Computed values

1. barium hafnium fluoride Ba2HfF8 in Pnma: r²SCAN mean atoms-in-molecules (AIM) basin volume for Ba 22.8 Å3, mean atoms-in-molecules (AIM) basin volume for Hf 9.2 Å3, mean atoms-in-molecules (AIM) basin volume for F 13.3 Å3
2. Co3Pt intermetallic in Pmmm: r²SCAN mean atoms-in-molecules (AIM) basin volume for Co 10.5 Å3, mean atoms-in-molecules (AIM) basin volume for Pt 17.1 Å3
3. C21H10BrClMnNO4 in P-1: r2SCAN+rVV10 mean atoms-in-molecules (AIM) basin volume for N 12.1 Å3, mean atoms-in-molecules (AIM) basin volume for H 6.7 Å3, mean atoms-in-molecules (AIM) basin volume for Mn 8.3 Å3, mean atoms-in-molecules (AIM) basin volume for C 10.2 Å3, mean atoms-in-molecules (AIM) basin volume for O 19.0 Å3, mean atoms-in-molecules (AIM) basin volume for Br 38.3 Å3
4. Zr3Ti2Sn3 in P63/mcm: r²SCAN mean atoms-in-molecules (AIM) basin volume for Zr 18.8 Å3, mean atoms-in-molecules (AIM) basin volume for Ti 12.7 Å3, mean atoms-in-molecules (AIM) basin volume for Sn 28.6 Å3
5. radium mercury oxide RaHgO2 in R-3m: r2SCAN+rVV10 mean atoms-in-molecules (AIM) basin volume for Ra 30.0 Å3, mean atoms-in-molecules (AIM) basin volume for Hg 34.4 Å3, mean atoms-in-molecules (AIM) basin volume for O 18.2 Å3
6. Au8Ga2Sn intermetallic in C2/m: r²SCAN mean atoms-in-molecules (AIM) basin volume for Au 20.6 Å3, mean atoms-in-molecules (AIM) basin volume for Ga 12.6 Å3, mean atoms-in-molecules (AIM) basin volume for Sn 17.3 Å3
7. TiPd5Sn intermetallic in P4/mmm: r²SCAN mean atoms-in-molecules (AIM) basin volume for Ti 9.6 Å3, mean atoms-in-molecules (AIM) basin volume for Pd 17.7 Å3, mean atoms-in-molecules (AIM) basin volume for Sn 18.3 Å3
8. ZrHg2In intermetallic in P4/mmm: r²SCAN mean atoms-in-molecules (AIM) basin volume for Zr 16.3 Å3, mean atoms-in-molecules (AIM) basin volume for Hg 23.9 Å3, mean atoms-in-molecules (AIM) basin volume for In 21.5 Å3
9. Ba2Ag5Al3 intermetallic in Ibam: r²SCAN mean atoms-in-molecules (AIM) basin volume for Ba 26.7 Å3, mean atoms-in-molecules (AIM) basin volume for Ag 27.1 Å3, mean atoms-in-molecules (AIM) basin volume for Al 16.5 Å3
10. Rb2B12H12 in Fm-3: r²SCAN mean atoms-in-molecules (AIM) basin volume for Rb 27.7 Å3, mean atoms-in-molecules (AIM) basin volume for B 6.7 Å3, mean atoms-in-molecules (AIM) basin volume for H 11.5 Å3
11. scandium iron boride ScFe4B4 in P21/m: r²SCAN mean atoms-in-molecules (AIM) basin volume for Sc 9.6 Å3, mean atoms-in-molecules (AIM) basin volume for Fe 10.2 Å3, mean atoms-in-molecules (AIM) basin volume for B 8.7 Å3
12. MnPt4 in C2/m: r²SCAN mean atoms-in-molecules (AIM) basin volume for Mn 9.5 Å3, mean atoms-in-molecules (AIM) basin volume for Pt 16.4 Å3
13. lithium calcium bromide LiCaBr3 in P21/m: r2SCAN+rVV10 mean atoms-in-molecules (AIM) basin volume for Li 3.9 Å3, mean atoms-in-molecules (AIM) basin volume for Ca 13.7 Å3, mean atoms-in-molecules (AIM) basin volume for Br 42.0 Å3
14. TlSeO3 in P21/c: r²SCAN mean atoms-in-molecules (AIM) basin volume for Tl 22.0 Å3, mean atoms-in-molecules (AIM) basin volume for Se 15.4 Å3, mean atoms-in-molecules (AIM) basin volume for O 15.0 Å3
15. LaRuGa4 intermetallic in Cmcm: r²SCAN mean atoms-in-molecules (AIM) basin volume for La 21.7 Å3, mean atoms-in-molecules (AIM) basin volume for Ru 20.0 Å3, mean atoms-in-molecules (AIM) basin volume for Ga 18.3 Å3
16. Li2Pd3Ag4 intermetallic in C2/m: r²SCAN mean atoms-in-molecules (AIM) basin volume for Li 3.4 Å3, mean atoms-in-molecules (AIM) basin volume for Pd 19.4 Å3, mean atoms-in-molecules (AIM) basin volume for Ag 18.9 Å3
17. C17H20F2N4O3S in P1: r2SCAN+rVV10 mean atoms-in-molecules (AIM) basin volume for C 8.8 Å3, mean atoms-in-molecules (AIM) basin volume for H 6.0 Å3, mean atoms-in-molecules (AIM) basin volume for O 16.9 Å3, mean atoms-in-molecules (AIM) basin volume for N 13.7 Å3, mean atoms-in-molecules (AIM) basin volume for S 5.7 Å3, mean atoms-in-molecules (AIM) basin volume for F 14.8 Å3
18. cesium potassium thallium fluoride Cs2K3TlF6 in C2/m: r²SCAN mean atoms-in-molecules (AIM) basin volume for Cs 33.4 Å3, mean atoms-in-molecules (AIM) basin volume for K 20.0 Å3, mean atoms-in-molecules (AIM) basin volume for Tl 29.9 Å3, mean atoms-in-molecules (AIM) basin volume for F 17.7 Å3
19. strontium nickel silver germanide SrNiAgGe in P4/nmm: r²SCAN mean atoms-in-molecules (AIM) basin volume for Sr 20.2 Å3, mean atoms-in-molecules (AIM) basin volume for Ni 14.4 Å3, mean atoms-in-molecules (AIM) basin volume for Ag 28.2 Å3, mean atoms-in-molecules (AIM) basin volume for Ge 24.7 Å3
20. lanthanum aluminum sulfide LaAlS3 in P21/c: r²SCAN mean atoms-in-molecules (AIM) basin volume for La 20.6 Å3, mean atoms-in-molecules (AIM) basin volume for Al 5.3 Å3, mean atoms-in-molecules (AIM) basin volume for S 30.5 Å3
21. Ba8RhPt2Ag intermetallic in P2/m: r²SCAN mean atoms-in-molecules (AIM) basin volume for Ba 42.2 Å3, mean atoms-in-molecules (AIM) basin volume for Rh 48.0 Å3, mean atoms-in-molecules (AIM) basin volume for Pt 48.7 Å3, mean atoms-in-molecules (AIM) basin volume for Ag 53.7 Å3
22. calcium nickel antimonide CaNiSb in I41md: r²SCAN mean atoms-in-molecules (AIM) basin volume for Ca 14.4 Å3, mean atoms-in-molecules (AIM) basin volume for Ni 20.6 Å3, mean atoms-in-molecules (AIM) basin volume for Sb 32.9 Å3
23. SrCaZn intermetallic in P4/mmm: r²SCAN mean atoms-in-molecules (AIM) basin volume for Sr 26.8 Å3, mean atoms-in-molecules (AIM) basin volume for Ca 25.1 Å3, mean atoms-in-molecules (AIM) basin volume for Zn 49.2 Å3
24. yttrium bismuth phosphide Y3BiP2 in P-3m1: r2SCAN+rVV10 mean atoms-in-molecules (AIM) basin volume for Y 15.8 Å3, mean atoms-in-molecules (AIM) basin volume for Bi 40.5 Å3, mean atoms-in-molecules (AIM) basin volume for P 31.7 Å3